First-principles data

Within r2SCAN molecular dynamics, one impact of a neutral 25 eV Xe atom on Si(100)-(2×1), with one Cl on each dimer atom (incident along the normal, on a line that passes 1.91 Å from Si 1.2 Å below the top and 0.14 Å from Si 2.5 Å below the top, slab at 0 K, depths below the host's highest atom, negative above it) (remark: one trajectory, not a mean) is found to have a slab kinetic energy at 576.7 fs of 4.22 eV.